We ran PBEsol on K5CuSb2 [R-3m, No. 166] (+2.4% biaxial strain in the (0001) plane) and found that its elastic strain energy is 5.331 meV atom⁻¹ and its mean in-plane stress σ∥ (positive = tensile) is 0.968 GPa.